Computed values

At the HSE06 ΔSCF on r²SCAN+rVV10 geometries level, a surface O atom (bonded to Hf, and to Ga of the adsorbate; accepting an H bond from O; level with the adsorbate-free surface's top heavy atom) beside the adsorbed product of the step O-H* + Ga(NMe2)3 → O-Ga(NMe2)2* + HNMe2 on hydroxyl-covered monoclinic HfO2(-111) with OH densities of 2.3 nm⁻² (terminal) and 2.3 nm⁻² (bridging) (surface coverage 0.76 nm⁻²) (remark: its lab check passed, but had no case like this; the product may have lower forms) shows an O 1s core-level binding energy (CLBE, from the surface's pre-adsorption vacuum level, aligned to one measured peak) of 534.68 eV and an O 1s CLS relative to the substrate component of -0.52 eV.